In-centred dangling bond with As₂O₂ back-bonding near the In-terminated InAs(001)/Al<sub>2</sub>O<sub>3</sub> interface, 1.0 Å into the InAs from interface 1, the upper cation-terminated (001) face of InAs against Al2O3, total charge 0, reaction: In• + NH3 → In-NH2 + H
functional: r2SCAN+rVV10
remark: one path at one site in one model; an end point may not be fully relaxed; may include a change elsewhere in the stack; the released atom ends up bonded, not free; not checked against measurements
reverse barrier: 0.97 eV

bare hexagonal La2O3(0001), reaction MoO2Cl2 → MoO2Cl* + Cl* (dissociative adsorption), 1.20 nm² surface cell
functional: RPBE//r2SCAN+rVV10
remark: r2SCAN+rVV10 missed its lab check on barriers; a higher saddle may lie on the way; a lower path may exist; the saddle covers only a later part of the step; the saddle covers only part of the step
reverse activation barrier, largest minimum-to-saddle rise: 0.79 eV

near-interfacial O vacancy in the am-Al<sub>2</sub>O<sub>3</sub>/SnO(001) heterostructure, 2.7 Å into the amorphous Al2O3 from interface 1, total charge 0, reaction: the O vacancy + H2 → 2 H on its cations
functional: HISS
remark: one path at one site in one model; the products have a lower arrangement; not checked against measurements
reverse barrier: 1.75 eV
energy change of the reaction (products minus reactants): -1.24 eV

LaF<sub>3</sub>(0001), ligand transfer F* + SiHCl(CH3)2 → H* + SiFCl(CH3)2, which hands H to a top La atom (originally bonded to 9 F), 1.33 nm² surface cell
functional: rev-vdW-DF2//r2SCAN+rVV10
remark: r2SCAN+rVV10 missed its lab check on barriers; a higher saddle may lie on the way; a lower path may exist; the barrier may be largely the molecule's release from another site; the saddle covers only a later part of the step; the saddle covers only part of the step
reverse activation energy from the adsorbed products: 0.17 eV